{"compound": "LiBr3·H2O", "space_group": "Cm", "method": "r2SCAN, of the electrons alone", "birefringence": 0.650, "refractive index": 1.801}
{"compound": "Rb2SiF6 (rubidium silicofluoride)", "space_group": "Fm-3m", "method": "r2SCAN, of the electrons alone, at long wavelengths", "birefringence": 0.000, "refractive index": 1.385, "expt.": "refractive index 1.3534 (at 589 nm)"}